Q: What does PBEsol ΔSCF on r2SCAN+rVV10 geometries give for a surface Zn atom (bonded to 4 O; 1.2 Å below the adsorbate-free surface's top heavy atom; one of 4 alike) beside reacted SiMe3Cl (split into C3H9Si (on O) and Cl (on Zn)) on (0001) face of wurtzite-structure ZnO after hydroxylation, carrying 5.6 OH bridges per nm² (surface concentration Γ = 0.92 nm⁻²) (remark: its lab check passed, but had no case like this; the slab has an unscreened polarization field; the slab's own field lowers the top's lines by roughly 0.2 eV against the substrate's; other products may be lower)?
A: The core-level Zn 2p3/2 binding-energy shift (relative to the substrate's own line) is 0.33 eV.

Q: What does HSE06 ΔSCF on r2SCAN+rVV10 geometries give for a Zn atom (in CH3Zn; bonded to C, and to 2 O of the surface) of reacted ZnMe2 (split into CH3Zn (on O) and CH3 (on In)) on clean amorphous InGaZnO4 (surface concentration Γ = 0.86 nm⁻²) (remark: its lab check passed, but had no case like this; one small patch, and a learned potential made the glass; other products may be lower)?
A: The core-level Zn 2p3/2 binding-energy shift (relative to the substrate's own line) is 0.08 eV.